When rock-salt gallium nitride (Fm3̄m, #225) is calculated with PBEsol, the birefringence (n_e − n_o) is 0.000.

We ran PBE on cesium silver indium chloride double perovskite and found that its birefringence (n_e − n_o) is 0.000.

We ran PBEsol on ordered CdSe₀.₇₅S₀.₂₅ (P4̄3m, #215) and found that its birefringence (n_e − n_o) is 0.000.

When TiPtSi (F4̄3m, #216) is calculated with r2SCAN, the birefringence (n_e − n_o) is 0.000.

When spinel CdIn2O4 (Fd-3m) is calculated with PBE, the birefringence (n_e − n_o) is 0.000.

We ran PBE on Ti₄NiPt₃Si₄ (P4̄3m, #215) and found that its birefringence (n_e − n_o) is 0.000.

We ran PBEsol on ordered AlAs₀.₇₅P₀.₂₅ (P4̄3m, #215) and found that its birefringence (n_e − n_o) is 0.000.

When ordered Al₀.₇₅Ga₀.₂₅As (P4̄3m, #215) is calculated with PBEsol, the birefringence (n_e − n_o) is 0.000.

When CsKAgInCl₆ (F4̄3m, #216) is calculated with PBE, the birefringence (n_e − n_o) is 0.000.

We ran PBEsol on ordered AlAs₀.₂₅P₀.₇₅ (P4̄3m, #215) and found that its birefringence (n_e − n_o) is 0.000.

When ordered CdSe₀.₂₅S₀.₇₅ (P4̄3m, #215) is calculated with PBEsol, the birefringence (n_e − n_o) is 0.000.

When ordered Ba₀.₅Ca₀.₅SnO₃ (Fm3̄m, #225) is calculated with PBEsol, the birefringence (n_e − n_o) is 0.000.